DFT results

Crystal, Space group, Theory, Magnetic moment per atom [μ_B/atom]
orthorhombic Mo₂FeK₃O₉, "Cmcm, No. 63", r²SCAN, 0.0
Mn2Pt, P4/mmm, r²SCAN, 0.7